{"formula": "Sr₂CaSnTe₄", "sg": "P2/m", "xc": "PET-OMat-S (machine-learned potential)", "bulk modulus K [GPa]": 34}
{"formula": "In₄NAs₂Bi", "sg": "I4̄", "xc": "DFT (LDA)", "bulk modulus K [GPa]": 65}